DFT results

* Fe5CoNi (R3m), +4.5% biaxial strain in the (10-10) plane: DFT-PBEsol (remark: doubtful: the cells may differ in a second way, such as a distortion that only some of them made, so their differences needn't come from the stated change) D_calc 8.834 g cm⁻³, average nearest-neighbor distance 2.413 Å, min. Co–1NN distance 2.413 Å, longest Co bond length in the first coordination shell 2.658 Å, strain perpendicular to the (101̄0) plane -2.728 %
* Cu2TeS (Cmc21): DFT-PBEsol D_calc 6.047 g cm⁻³, average nearest-neighbor distance 2.310 Å, lattice parameter along the a axis 4.001 Å, b lattice parameter 9.926 Å, c lattice constant 7.932 Å, average distance from the Cu site to its first coordination shell 2.516 Å
* AgSi₂AsP₂ (Cc, #9): DFT-r2SCAN D_calc 4.114 g cm⁻³, average nearest-neighbor distance 2.282 Å, lattice parameter along the a axis 6.663 Å, b lattice parameter 11.65 Å, c lattice constant 6.570 Å, lattice angle β of the conventional cell 107.7 degrees
* Ti₂CrIr₂CuGa₂ (Fmm2, #42): DFT-r2SCAN D_calc 10.93 g cm⁻³, average nearest-neighbor distance 2.592 Å, lattice parameter along the a axis 8.559 Å, b lattice parameter 8.576 Å, c lattice constant 12.18 Å
* Pd2GeSi (Pmc21): DFT-r2SCAN D_calc 8.407 g cm⁻³, average nearest-neighbor distance 2.460 Å, lattice parameter along the a axis 3.527 Å, b lattice parameter 6.215 Å, c lattice constant 5.652 Å, ⟨d⟩ from the Pd site to its 10 NNs 2.704 Å
* CaSc₂FeO₆ (R3̄, #148): DFT-r2SCAN D_calc 3.979 g cm⁻³, average nearest-neighbor distance 1.976 Å, lattice parameter along the a axis 5.518 Å, c lattice constant 13.38 Å, ⟨d⟩ from the Ca site to its 6 NNs 2.318 Å
* AlFeO₃ (R3c, #161): DFT-PBEsol (remark: not the ground state) D_calc 4.678 g cm⁻³, average nearest-neighbor distance 1.893 Å, lattice parameter along the a axis 4.937 Å, c lattice constant 13.20 Å, ⟨d⟩ from the Al site to its 6 NNs 1.918 Å
* YLuMg2P2O2 (P2/m): DFT-r2SCAN D_calc 4.873 g cm⁻³, average nearest-neighbor distance 2.315 Å, lattice parameter along the a axis 6.904 Å, b lattice parameter 3.986 Å, c lattice constant 10.32 Å, lattice angle β of the conventional cell 102.9 degrees
* Na2InH5 (P4/mmm): DFT-PBEsol D_calc 2.386 g cm⁻³, average nearest-neighbor distance 2.110 Å, lattice parameter along the a axis 5.569 Å, c lattice constant 3.721 Å, ⟨d⟩ from the Na site to its 10 NNs 2.724 Å
* CaNi₂Ga (P6₃/mmc, #194): DFT-r2SCAN D_calc 5.313 g cm⁻³, average nearest-neighbor distance 2.484 Å, lattice parameter along the a axis 4.095 Å, ⟨d⟩ from the Ca site to its 14 NNs 3.213 Å
* Pb4Se3Te (Cmmm): DFT-PBEsol D_calc 8.352 g cm⁻³, average nearest-neighbor distance 3.062 Å
* Cs3KRb2O6 (Imm2): DFT-PBEsol D_calc 4.191 g cm⁻³, average nearest-neighbor distance 2.152 Å, lattice parameter along the a axis 6.204 Å, b lattice parameter 12.52 Å, c lattice constant 7.191 Å, average distance from the O site to its first coordination shell 1.490 Å